Computed values

Formula, Symmetry, System, observed, Method, Remark, Result
ilmenite-type zinc metagermanate, -, "neutral antisite zinc on the germanium sublattice, 40-atom host supercell", -, PBE0@PBE, -, calculated widest gap near the Fermi level 3.353 eV; calculated gap between filled and empty levels 1.411 eV; net spin moment of the cell 2 μB; largest spin moment on one atom 0.180 μB
GaBNP, "Pmn21, #31", -, -, WC, -, volume 11.8 Å³ per atom
Y2GaInN4, R-3m, -, -, PBE0@PBE, -, calculated widest gap near the Fermi level 3.356 eV; calculated gap between filled and empty levels 3.356 eV
CoMnAs2, "Pmn21, #31", -, -, SevenNet-0 (machine-learned potential), -, shear modulus (Hill average) 49.75 GPa; Young's modulus (Hill average) 131.3 GPa
low quartz (silica), -, "(0001) surface, 10.9 Å slab", SiO2 (amorphous): ionisation energy = 9.4 eV, GGA-PBEsol, -, ionization potential 8.35 eV
(11-20)-oriented CaFCl surface, "P63/mmc, #194", 7.8 Å slab, -, SevenNet-0 (machine-learned potential), -, surface energy 0.49 J/m²
Sn2Si3C2Ge3, "P1, #1", "indium-on-tin substitution (site 1 of 2), 1/6 substitution", -, AM05, doubtful: it includes the strain energy of another functional's geometry, substitution energy -0.04 eV
ScVNO, "R3m, #160", -, -, PET-OMAD-S (machine-learned potential), -, elastic constant C44 146.7 GPa; Poisson's ratio (Hill average) 0.251; longitudinal speed of sound in a polycrystal 8.375 km/s; transverse speed of sound in a polycrystal 4.830 km/s; elastic Debye temperature 749.1 K
spinel MgRh2O4, -, "neutral missing magnesium atom, 28 atoms per supercell, pure elements as reference", -, PET-OMat-S (machine-learned potential), -, formation energy 4.33 eV
Co3Pt2Ni3, Pmmm, "Ru substituting for Co (next to 2 Co, 6 Ni and 4 Pt), 1 in 12", -, GGA-PBEsol, -, density of states within about 0.4 eV of the Fermi level 1.287 states/eV per atom; spin polarisation near the Fermi level -51.89 %; net spin moment of the cell 31.61 μB; largest spin moment on one atom 1.854 μB
RbKS3, "Cmc21, #36", -, -, GGA-PBEsol, -, formation energy -0.84 eV per atom
(010)-oriented FeB-type lanthanum monosilicide surface, "Pnma, #62", 6.0 Å slab, -, GGA-PBE, -, density of states within about 0.2 eV of the Fermi level 1.093 states/eV per atom